DFT results

Q: What does r2SCAN give for a sodium-on-strontium substitution (Na_Sr) in InPd4Sr2As3 (C222, no. 21) (1 out of 6)?
A: The lattice constant a is 6.184 Å, the lattice constant b is 6.182 Å, the lattice constant c is 10.69 Å, the mean distance from the doped site to its 17 nearest neighbours is 3.402 Å and the change in volume per atom is -0.787 %.

Q: What does HISS give for the (001) surface of Au2Ni (C2/m, no. 12) (thickness t = 13.4 Å)?
A: The net moment is 0.3 μB per atom.

Q: What does HISS give for the (010) surface of scandium niobate (C2/c, no. 15) (thickness t = 15.7 Å) (remark: doubtful: the cells may differ in a second way, such as a distortion that only some of them made, so their differences needn't come from the stated change)?
A: The ionization potential is 8.4 eV.

Q: What does MACE-MPA-0 (machine-learned potential) give for a neutral vanadium antisite on the titanium site in Pd9VTi2 (P4/mmm, no. 123) (48-site supercell, all Δμ = 0 relative to the elemental phases)?
A: The defect formation energy is 1.6 eV.

Task: estimate the r2SCAN result for the (11-20) surface of Cu2AgNi (R3m, no. 160) (thickness t = 3.9 Å).
Answer: net moment 0.2 μB per atom

Q: What does PBEsol give for Fe2AlSi (P4/mmm)?
A: The bulk modulus is 226 GPa.

Q: What does PBEsol give for AlCuAg2Sc4 (R-3m, no. 166)?
A: The density of states within about 0.2 eV of the Fermi level is 0.857 states/eV per atom, the shear modulus (Hill average) is 35.75 GPa, the Young's modulus (Hill average) is 94.81 GPa, the elastic constant C11 is 148.8 GPa, the elastic constant C12 is 72.94 GPa and the elastic constant C13 is 51.09 GPa.

Task: estimate the PBEsol+SOC result for Sn2TiIn3O6 (C2/m, no. 12).
Answer: density of states within about 0.4 eV of the Fermi level 0.251 states/eV per atom, largest spin moment on one atom 0.648 μB and largest orbital moment on one atom, in size 0.008 μB

Q: What does r2SCAN give for ordered SrPt4Sb2.5P3.5 (P1, no. 1)?
A: The mean distance from P to its 4 nearest neighbours is 2.443 Å.

Task: estimate the HSE06 result for PdAg5Pt2Mg4 (Cm, no. 8).
Answer: density of states within about 0.4 eV of the Fermi level 0.271 states/eV per atom

Q: What does r2SCAN give for ZrKSe2F (P21/m, no. 11)?
A: The calculated widest gap near the Fermi level is 1.521 eV and the calculated gap between filled and empty levels is 1.521 eV.

Q: What does r²SCAN+rVV10 give for the (11-20) surface of beta-sodium azide (thickness t = 10.9 Å)?
A: The calculated band gap is 4.5 eV.

Q: What does SOGGA give for a neutral Pd-on-Ge antisite in Ca3PdIn3Ge2 (P31m) (27-atom cell)?
A: The density of states within about 0.4 eV of the Fermi level is 0.373 states/eV per atom.

Task: estimate the HSE06 result for the (100) surface of Fe3C-type Pt3Si (thickness t = 5.5 Å).
Answer: calculated band gap 0.0 eV

Q: What does r2SCAN give for the neutral scandium vacancy (V_Sc) in InAlScYN4 (P2/m, no. 10) (32-atom host supercell)?
A: The net spin moment of the cell is 3 μB and the largest spin moment on one atom is 0.315 μB.

Task: estimate the HISS result for the (110) surface of Fe8Zn (I4/mmm) (11.9 Å film).
Answer: calculated band gap 0.0 eV

Task: estimate the HSE06 result for a sulfur-on-arsenic substitution (S_As) in Ga4NP2As (Pmm2, no. 25) (1 out of 4).
Answer: calculated widest gap near the Fermi level 0.907 eV and calculated gap between filled and empty levels 0.000 eV

Task: estimate the HSE06 result for the (11-20) surface of ScCuOS (R-3m) (9.0 Å film).
Answer: electron affinity 3.4 eV

Q: What does r2SCAN give for the (10-10) surface of La3FeAl3Si2 (P-62m) (18.3 Å film)?
A: The calculated band gap is 0.0 eV.

Task: estimate the PBEsol result for the neutral platinum vacancy (V_Pt) (next to 4 Nb and 8 Pt) in SnPt6Nb (P4/mmm, no. 123) (32-site supercell, all Δμ = 0 relative to the elemental phases).
Answer: defect formation energy 1.7 eV

Q: What does PET-MAD-S 1.6 (machine-learned potential) give for Na2AgCl3 (Immm)?
A: The volume is 22 Å³ per atom.

Task: estimate the PBEsol result for FeTa4P (P4/mcc, no. 124).
Answer: density of states within about 0.4 eV of the Fermi level 0.847 states/eV per atom

Task: estimate the SevenNet-l3i5 (machine-learned potential) result for lithium manganate(V) (Pmn21, no. 31).
Answer: shear modulus (Hill average) 27.52 GPa, Young's modulus (Hill average) 72.08 GPa and Poisson's ratio (Hill average) 0.309

Q: What does r2SCAN give for HfVO4 (P2/c)?
A: The net moment is 0.2 μB per atom.

Q: What does BEEF-vdW give for the (100) surface of φ-AgIn2 (I4/mcm) (10.2 Å film) (remark: doubtful: it includes the strain energy of another functional's geometry)?
A: The surface energy is 0.7 J/m².

Task: estimate the MS0 result for AlNiPd4P (P4/mmm, no. 123).
Answer: density of states within about 0.4 eV of the Fermi level 0.252 states/eV per atom

Task: estimate the PBEsol result for the (010) surface of CuNiLaCa (Amm2, no. 38) (thickness t = 7.9 Å).
Answer: surface energy 1.0 J/m²

Q: What does r2SCAN give for Sc3C2Sb (P63/mmc, no. 194) (remark: doubtful: the average over energy may be far from the value at the Fermi level itself, and can even change the other way)?
A: The density of states within about 0.4 eV of the Fermi level is 0.527 states/eV per atom.

Q: What does HSE06 give for a sulfur-on-selenium substitution (S_Se) (site 2 of 3) in ordered CuTe0.5Se1.5 (Cc, no. 9) (1 out of 18)?
A: The calculated widest gap near the Fermi level is 1.425 eV and the calculated gap between filled and empty levels is 1.425 eV.

Q: What does r2SCAN give for the (100) surface of FeCuCa2O3S (P4/nmm, no. 129) (thickness t = 7.5 Å)?
A: The net moment is 0.6 μB per atom.

Q: What does r²SCAN+SOC give for Au substituting for Cu (site 2 of 2) in PtCu3 (I4/mmm) (1 in 24)?
A: The density of states within about 0.4 eV of the Fermi level is 0.387 states/eV per atom.

Q: What does HISS+SOC give for a germanium-on-silicon substitution (Ge_Si) (site 5 of 5) in ordered Sn0.125Si0.875C (Pmm2, no. 25) (3.57% Ge substitution)?
A: The calculated widest gap near the Fermi level is 2.293 eV and the calculated gap between filled and empty levels is 2.293 eV.